[r²SCAN] Al4N3As [No. 25] (remark: doubtful: it includes the strain energy of another functional's geometry): heat of formation = -1.1 eV atom⁻¹
[GGA-PBE] Ga2Al2N3Sb [P3m1]: heat of formation = -0.6 eV atom⁻¹
[PBE+D3(BJ)] BiSbTe3 [Cm]: heat of formation = -0.1 eV atom⁻¹
[GGA-PBE] SrLa2Hf3O9 [P-3m1] (remark: doubtful: it includes the strain energy of another functional's geometry): heat of formation = -3.2 eV atom⁻¹
[r2SCAN+rVV10] Sn3TeSe5 [No. 156] (remark: doubtful: it includes the strain energy of another functional's geometry): heat of formation = -0.4 eV atom⁻¹
[r²SCAN] ScInN2 [C2/m] (remark: doubtful: it includes the strain energy of another functional's geometry): heat of formation = -1.0 eV atom⁻¹
[GGA-PBE] Ca4Mn4P3 [No. 63]: heat of formation = -0.4 eV atom⁻¹
[PBE+D3(BJ)] TaPtS4 [No. 10]: heat of formation = -0.7 eV atom⁻¹